DFT results

We ran HSE06 on r²SCAN geometries on an In atom (bonded to 5 O at 2.08 to 2.22 Å) (the lower in coupling of 2 such) in amorphous oxide of In and Zn in the atomic ratio 5:1 (pristine, quenched model 5) (remark: such values missed their lab check, which had only other elements; a learned potential made the glass) and found that its QCC C_Q for In-115 is 256 MHz. We ran HSE06 on r²SCAN geometries on an In atom (neighbours O at 2.06, 2.13, 2.14, 2.20 and 2.24 Å; nearest metal Ga at 3.05 Å; 2.21 Å from the defect) at an O vacancy (charge +2; the missing O was bonded to 1 In and 2 Ga; nearest metals Ga at 2.1 Å, In at 2.2 Å, Ga at 2.6 Å, Ga at 2.8 Å and In at 3.6 Å) in amorphous oxide of In and Ga in the atomic ratio 2:1 (remark: such values missed their lab check, which had only other elements; a learned potential made the glass; includes a lasting rearrangement of the glass; the sign means little, as η is near 1) and found that its QCC C_Q for In-115 is -313 MHz and its asymmetry parameter η of the electric field gradient tensor is 0.91. We ran HSE06 on r²SCAN geometries on an In atom (bonded to 5 O and 1 H; to 6 O without the defect; 1.99 Å from the defect) at an O vacancy holding one H (charge +1; as H on metal; the missing O was bonded to 3 In and 1 Ga; nearest metals In at 2.5 Å, In at 2.5 Å, In at 2.7 Å, Ga at 2.7 Å and In at 3.0 Å) in amorphous In-Ga oxide (In:Ga = 1:1) (remark: such values missed their lab check, which had only other elements; a learned potential made the glass; includes a lasting rearrangement of the glass) and found that its QCC C_Q for In-115 is -217 MHz. When an In atom (bonded to 6 O; 3.04 Å from the defect) at interstitial H (charge -1; as a hydroxyl; nearest metals Zn at 2.4 Å, In at 2.5 Å, Zn at 2.8 Å, Zn at 2.8 Å and Zn at 2.9 Å) in amorphous oxide of In and Zn in the atomic ratio 2:1 is calculated with LAK on r²SCAN geometries (remark: such values missed their lab check, which had only other elements; a learned potential made the glass; it may ionize in a larger cell; metals trap two of the electrons, and in HSE06 such forms are almost never as stable as charge +1; includes a lasting rearrangement of the glass), the QCC C_Q for In-115 is -217 MHz.